DFT results

single gas-phase pair of neutral Al and Nb atoms, lowest state found, referenced to the free atoms; scalar-relativistic CCSD(T) (remark: not checked against measurements; less sure, as one determinant describes the pair poorly); interaction energy at a separation of 0.6 Å 591.1 eV; interaction energy at a separation of 0.7 Å 358.0 eV; interaction energy at a separation of 1.5 Å 12.18 eV; interaction energy at a separation of 1.8 Å 2.441 eV
gaseous Nb(OH)2⁺, triplet, cation of: dihydroxoniobium; ωB97M-V//ωB97X-D3(BJ) (remark: the singlet is spin-contaminated, so the true gap is probably about twice this); singlet energy relative to the triplet (without ZPE) 0.34 eV
single gas-phase pair of neutral Ir and Bi atoms, unrestricted formalism, lowest electronic state obtained; scalar-relativistic LDA (remark: unlike r2SCAN's); N↑ − N↓ at 0.5 Å separation 2; N↑ − N↓ at 2.4 Å separation 0.00
Pca2₁ ZrO₂ with 12.5% Sm on cation sites, compensated by vacancies on 3.12% of O sites, no applied stress, random alloy modelled by one Zr₂₈Sm₄O₆₂ SQS, single-domain, axis convention: 1 the longest axis, 3 parallel to P on the fluorite-referenced branch; PBEsol (remark: not checked against measurements; a more distorted form of the stress-free polar phase is lower); piezoelectric stress coefficient e33 -0.99 C m⁻²; piezoelectric stress coefficient e31 0.05 C m⁻²; piezoelectric stress coefficient e32 -0.94 C m⁻²; piezoelectric stress coefficient e15 0.04 C m⁻²; piezoelectric stress coefficient e24 0.90 C m⁻²
the gas-phase reaction Hf(nPr)4 → Hf(nPr)3 + nPr; ωB97M-V//PBE0-D3(BJ) (remark: not checked against measurements); ΔH_diss(298 K) of the bond 328.1 kJ mol⁻¹; ΔrG (298 K, 1 bar) 267 kJ mol⁻¹; ΔrG (500 K, 1 bar) 225 kJ mol⁻¹; ΔrG (700 K, 1 bar) 182 kJ mol⁻¹
single H trapped at an O vacancy in amorphous Ga–Zn–O with an Ga:Zn cation ratio of 1:5, site-averaged, Fermi level at the conduction band minimum (n-type limit), ½O₂ and ½H₂ references; HSE06 (remark: a learned potential made the glass; not checked against measurements); E_f (q = +1) 3.19 eV
MgAl₂ (#141); r2SCAN; cell parameter a 4.1493 angstrom; c lattice constant 24.8787 angstrom
thermal ALD of Mo₃Si on Si-terminated Mo₃Si(110) using MoOCl₄ and then SiH₃N(CH₃)₂, doses: 10 Pa for 2 s then 100 Pa for 10 s, with 5 s purges; a mean-field microkinetic model on optB88-vdW//rev-vdW-DF2 (worse than guessing on published processes) (remark: this model missed its lab check; some by-products' volatility is assumed; saturation is unsure, as dense layers rebuild the surface; self-limited growth, off the film's composition; the amount may depend on the film's assumed reach); net growth per cycle (GPC) of Mo at 400 °C 3.0 atoms/nm²; net growth per cycle (GPC) of Si at 400 °C 6.0 atoms/nm²